formula  symmetry  case  functional  remark  result
MgAl$_2$O$_4$ spinel  Fd-3m, No. 227  Cr atom occupying an Al lattice site  r2SCAN with HSE06 band edges  less sure for a partly filled d or f shell; the host's gap may be too narrow; this method missed its lab check  (+/0) CTL above the VBM 1.87 eV; (+/0) CTL below the CBM 5.31 eV; (0/-) CTL above the VBM 6.42 eV; (0/-) CTL below the CBM 0.77 eV
amorphous InGaZnO4 (cooled at 3 K/ps)  -  Ga atom (bonded to 4 O; 2.96 Å from the defect) at an O vacancy (charge +2; the missing O was bonded to 2 In and 2 Ga; nearest metals Ga at 2.0 Å, Ga at 2.3 Å, In at 2.5 Å, In at 2.5 Å and Ga at 3.0 Å)  r2SCAN  not checked against measurements; a learned potential made the glass; without the cell's charged background, about 0.2 eV higher per unit of positive charge; with the core hole its sign may differ  Ga 1s binding energy shift in the initial-state approximation, relative to the Ga mean in the pristine film 0.19 eV; change in the atom's initial-state Ga 1s binding energy on introducing the defect 0.03 eV
TiN  Fm-3m, No. 225  Cl at a vacancy trap on the Ti sublattice, Cl coordinated by 6 N and 4 Ti, vacancy formation energy included, Cl referenced to Cl$_2$ gas and removed Ti to elemental Ti  RPBE on rescaled r2SCAN geometries  not checked against measurements  E$_{sol}$ (no ZPE) 8.79 eV; heat of solution with the ZPE correction calculated in r2SCAN 8.84 eV
gas-phase dissociative ionization e⁻ + TiCp(OMe) → Ti(OMe) + Cp⁺ + 2 e⁻  -  -  PBE0-D3(BJ)//ωB97X-D3(BJ)  not checked against measurements; a ground state's spin is unsure  thermodynamic threshold energy at 0 K 12.74 eV
amorphous HfO2 with 6.7 OH per nm²  -  reaction O-H* + HfCpCl3 → O-Hf(C5H5)Cl2* + HCl (HfCpCl3 = trichloro(cyclopentadienyl)hafnium) at a full inhibitor layer of (dimethylamino)trimethylsilane (bound by SiMe3(NMe2) + H* → SiC3H9* + C2H7N; 2.5 per nm²), less one molecule per cell,, 1.19 nm² cell  r2SCAN+rVV10  one patch of a glass that a learned potential made  Bader charge on the reacting O atom in the transition state -1.34 e; Bader charge on the reacting H atom in the transition state 0.46 e; Bader charge on the reacting Hf atom in the transition state 2.39 e; Bader charge on the reacting Cl atom in the transition state -0.53 e
grain boundary diffusion of As along the Σ5 (310)[001] symmetric tilt grain boundary in fcc Cu  -  -  PBEsol  the same calculation in r2SCAN missed its lab check  energy change on segregation from the lowest-energy site in bulk Cu (negative if energetically favourable) -0.60 eV
wurtzite AlN with La on 8.33% of the cation sites, with the dopants filling adjacent basal planes in turn  -  stress-free, Al44La4N48 cell  HSE06 on r2SCAN+rVV10 geometries  this method missed its lab check  calculated bandgap (counting any defect levels) 3.52 eV
Ga$_2$O$_3$ in the amorphous phase  -  Ga atom (neighbours O at 1.83, 1.83, 1.87 and 1.88 Å; nearest metal Ga at 2.91 Å; 2.17 Å from the defect) at an O vacancy (charge +2; the missing O was bonded to 4 Ga; nearest metals Ga at 2.1 Å, Ga at 2.2 Å, Ga at 2.3 Å, Ga at 2.4 Å and Ga at 3.3 Å)  HSE06 ΔSCF on r2SCAN geometries  not checked against measurements; a learned potential made the glass; without the cell's charged background, about 0.2 eV higher per unit of positive charge  Ga 2p chemical shift in binding energy, referenced to the average of all Ga sites in the defect-free film 0.49 eV
a-InGaZnO (In:Ga:Zn = 4:2:3)  -  O atom (neighbours Ga at 1.82 Å (which has 4 O), In at 2.06 Å (5 O), In at 2.15 Å (5 O)), quenched, defect-free, sample ID 4, 1 eV broadening applied, energy calibrant: measured ZnO peak  r2SCAN with half a core hole  not checked against measurements; a learned potential made the glass  σ$_{peak}$ (O K-edge absorption, 1st of 3 peaks) 0.90 Mb; σ$_{peak}$ (O K-edge, 2nd of 3 peaks) 0.85 Mb; oxygen K-edge X-ray absorption cross section at peak 3 of 3 0.70 Mb
α-cristobalite SiO2(101) with 4.9 single silanols per nm²  -  surface O atom (bonded to H and Si, and to Hf of the adsorbate; 0.2 Å below the adsorbate-free surface's top heavy atom) beside the adsorbed product of the step In-O-H* + HfCl4 → In-O-HfCl3* + HCl (earlier: InMe3 binds at O-H and loses Me as CH4, then H2O replaces the grafted group's Me with OH, releasing CH4 (twice)), coverage 0.61 per nm²  PBEsol ΔSCF on r2SCAN+rVV10 geometries  its lab check passed, but had no case like this; the product may have lower forms  BE(O 1s) relative to E$_{vac}$ of the surface prior to adsorption (single-line experimental calibration) 539.44 eV; O 1s core-level shift with respect to the substrate line 1.50 eV
WO3  P21/c  interstitial Ti  DD-RSH-CAM  this charge state isn't settled  r$_{min}$(Ti–O), charge state q = +4 1.94 Å; r$_{min}$(Ti–O), charge state q = +3 1.92 Å
In-site Ga with added H close to the a-HfO$_2$/a-In$_2$O$_3$ interface  -  in the amorphous In$_2$O$_3$, 3.1 Å away from interface 1  TASK  one site in one model; a metastable level in HSE06; the glass itself may hold the carrier; the same calculation in HSE06 missed its lab check  ε(+3/+2) − E$_{VBM}$, a-In$_2$O$_3$ 1.03 eV; ε(+2/+1) − E$_{VBM}$, a-In$_2$O$_3$ 0.00 eV